r2SCAN+rVV10 gives a B atom (in B2H6; bonded to 3 H, and to O of the surface) of reacted B2H6 (rearranged) on hydroxylated w-ZnO(0001) with a bridging OH coverage of 5.6 nm⁻² (coverage = 0.92/nm2) (remark: the slab has an unscreened polarization field; other products may be lower) a distance from B to its nearest bonded H neighbour of 1.20 Å, a distance from B to its farthest bonded H neighbor of 1.34 Å, a B(adsorbate)-O(surface) bond distance of 1.42 Å and a vertical distance above the highest heavy atom of the adsorbate-free surface of 1.1 Å.
r2SCAN+rVV10 gives a B atom (in B2H5; bonded to 4 H and B) of the adsorbed product of the step B2H6 → H* + B2H5* (B2H6 dissociates at its B-H bond) on clean W(110) (coverage = 0.88/nm2) (remark: the product may have lower forms) a distance from B to its nearest bonded H neighbour of 1.19 Å, a distance from B to its farthest bonded H neighbor of 1.33 Å, a boron–boron bond length of 1.80 Å and a vertical distance above the highest heavy atom of the adsorbate-free surface of 3.4 Å.